DFT results

formula & system & method & remark & result \\
\hline
Al on In's site with added F near the interface of amorphous HfO2 on amorphous In2O3 & 6.7 Å into the amorphous In2O3 from interface 1 & HISS & one site in one model; includes a wider rearrangement of the stack; not checked against measurements & binding energy of F relative to a free F atom (positive if bound), charge state 0 before and after binding 2.30 eV; binding energy of F relative to a free F atom (positive if bound), Fermi level at the VBM of amorphous In$_{2}$O$_{3}$ 6.74 eV; binding energy of F relative to a free F atom (positive if bound), Fermi level at midgap of amorphous In$_{2}$O$_{3}$ 3.78 eV; E$_{b}$(F) at E$_{F}$ = E$_{C}$ of a-In$_{2}$O$_{3}$ (vs. free F atom, E$_{b}$ > 0 means bound) 3.58 eV \\
carbon substituting for oxygen together with added fluorine near the amorphous SiO$_{2}$/amorphous InGaZnO$_{4}$ interface & in the amorphous InGaZnO$_{4}$, 1.7 Å away from interface 1 & DFT-HSE06 & one site in one model; includes a wider rearrangement of the stack; an unsure charge correction; the passivant doesn't stay bonded at the defect; not checked against measurements & binding energy of F relative to a free F atom (positive if bound), charge state +4 before and after binding 2.05 eV \\